## wurtzite ZnO in P63mc, N on O's site next to interstitial Zn, charge +2, spin 1/2, about C1 symmetry, nucleus: Zn with 3 O at 1.95 to 1.97 Å and 1 N at 2.09 Å, 2.09 Å from the atom with the most spin
DD-PBE0 on HSE06 geometries results
remark: the isotropic part lacks core polarization
isotropic part of the zinc-67 hyperfine coupling: -12.5 MHz
axial hyperfine parameter b(⁶⁷Zn) (where A∥ = a + 2b): 6.25 MHz